Calculated properties

With r2SCAN+rVV10, we obtain for a 3-atom Ir cluster on the bare TaC(100) surface (lowest-energy flat-lying configuration) a d$_{min}$(Ir-Ir) in the cluster of 2.60 Å, a d$_{min}$ to surface C of 1.89 Å, a net Bader charge of the cluster of -1.47 e, a total Hirshfeld spin moment of the cluster of 0.0 μB and a cluster–substrate binding energy excluding the relaxation of the detached cluster (positive = bound) of 13.04 eV.
With DFT-PBEsol, we obtain for Ir4 cluster on Ti(0001) (lowest-energy flat-lying configuration) (remark: includes a change of the slab's own moment; the program warned about an electronic state; the slab's magnetism may be an artefact) a d$_{min}$(Ir-Ir) in the cluster of 2.64 Å, a d$_{min}$ to surface Ti of 2.31 Å, a total Hirshfeld spin moment of the cluster of 0.0 μB and a cluster–substrate binding energy excluding the relaxation of the detached cluster (positive = bound) of 26.82 eV.
With r2SCAN+rVV10, we obtain for a 2-atom Ir cluster on the bare TiN(100) surface (lowest in energy among the heaped or upright isomers) a d$_{min}$(Ir-Ir) in the cluster of 2.29 Å, a d$_{min}$ to surface N of 1.96 Å, a net Bader charge of the cluster of -0.86 e, a total Hirshfeld spin moment of the cluster of 1.5 μB and a cluster–substrate binding energy excluding the relaxation of the detached cluster (positive = bound) of 5.16 eV.
Calculations on a 2-atom Ir cluster on the bare RuAl(110) surface (lowest in energy among the heaped or upright isomers) with DFT-PBEsol yield a d$_{min}$(Ir-Ir) in the cluster of 2.21 Å, a d$_{min}$ to surface Ru of 2.39 Å, a net Bader charge of the cluster of -0.88 e, a total Hirshfeld spin moment of the cluster of 0.8 μB and a cluster–substrate binding energy excluding the relaxation of the detached cluster (positive = bound) of 5.74 eV.